{"compound": "ordered Ta0.5Nb0.5O2", "space_group": "P2_1/c", "method": "r2SCAN", "formation energy [eV atom⁻¹]": -2.83}
{"compound": "FeO6OsSr2", "space_group": "Fm-3m", "method": "PBE", "formation energy [eV atom⁻¹]": -1.91}
{"compound": "CoNi2Si6", "space_group": "Immm", "method": "PBEsol", "formation energy [eV atom⁻¹]": -0.53}
{"compound": "Heusler AuCuZn2", "space_group": "Fm-3m", "method": "r2SCAN", "formation energy [eV atom⁻¹]": -0.15}